Calculated properties

Calculations on W substituting for Sc (12-fold site) in Sc4O in Pm-3m (1 in 32) with MS-B86bl yield a D(E) averaged from about 0.4 eV below to about 0.4 eV above EF of 1.301 states/eV per atom. With DFT-HSE06, we obtain for Ge₂IrNi₃ in No. 26 a D(E) averaged from about 0.4 eV below to about 0.4 eV above EF of 0.232 states/eV per atom. Calculations on neutral Caᵢ in CaFe₂Ni₃ in No. 191 (36-site supercell) with DFT-PBEsol yield a D(E) averaged from about 0.4 eV below to about 0.4 eV above EF of 0.820 states/eV per atom, a spin polarization near the Fermi level of -55.61 %, a total spin magnetic moment of the cell of 40.46 μB and a highest spin moment of any atom of 2.687 μB. With DFT-HSE06, we obtain for neutral Cu(Ti) in Cu₂GeTi in No. 123 (32-site supercell) a D(E) averaged from about 0.4 eV below to about 0.4 eV above EF of 0.381 states/eV per atom. Calculations on Ba₃Ge₃Pb₂SnSr₃ in No. 5 with DFT-r2SCAN yield a D(E) averaged from about 0.4 eV below to about 0.4 eV above EF of 0.369 states/eV per atom and a mixing enthalpy with respect to Amm2 BaSrSnGe and Amm2 BaSrPbGe of 0.155 meV/atom. With SCAN+rVV10, we obtain for Y(Pt) in Pt₂W in No. 71 (1/18 substitution) a D(E) averaged from about 0.4 eV below to about 0.4 eV above EF of 0.558 states/eV per atom. With DFT (LDA), we obtain for AlFe₂GaNi₁₂ in No. 139 a D(E) averaged from about 0.4 eV below to about 0.4 eV above EF of 0.861 states/eV per atom, a spin polarization near the Fermi level of -29.04 % and a highest spin moment of any atom of 2.726 μB. With DFT-r2SCAN, we obtain for In6CPN in P-1 a D(E) averaged from about 0.4 eV below to about 0.4 eV above EF of 0.220 states/eV per atom and a mixing enthalpy with respect to C2/m In₆CN₂ and C2/m In₆CP₂ of 28.45 meV/atom. With DFT-HSE06, we obtain for Ca₂InZn₂ in No. 127 a D(E) averaged from about 0.4 eV below to about 0.4 eV above EF of 0.469 states/eV per atom. With DFT (LDA), we obtain for C₂SbSc₄Te in No. 187 a D(E) averaged from about 0.4 eV below to about 0.4 eV above EF of 0.340 states/eV per atom. Calculations on Pb(Mg) in Al₃Ca₂MgPt₄ in No. 115 (1/4 substitution) with vdW-DF2 yield a D(E) averaged from about 0.4 eV below to about 0.4 eV above EF of 0.496 states/eV per atom. With DFT-r2SCAN, we obtain for Ga substituting for Pt (site 2 of 3) in Sr2Pt4NiGe3 in P-4m2 (25% Ga) a D(E) averaged from about 0.4 eV below to about 0.4 eV above EF of 0.643 states/eV per atom. With HSE12s, we obtain for AgBaMg in No. 129 a D(E) averaged from about 0.4 eV below to about 0.4 eV above EF of 0.665 states/eV per atom. Calculations on CaZn in No. 166 with DFT-r2SCAN yield a D(E) averaged from about 0.4 eV below to about 0.4 eV above EF of 0.692 states/eV per atom. Calculations on Ag₈MgSr₃ in No. 8 with r2SCAN+D3(BJ) yield a D(E) averaged from about 0.4 eV below to about 0.4 eV above EF of 0.477 states/eV per atom. Calculations on Ba₂InSr in No. 123 with rev-vdW-DF2 yield a D(E) averaged from about 0.4 eV below to about 0.4 eV above EF of 1.135 states/eV per atom.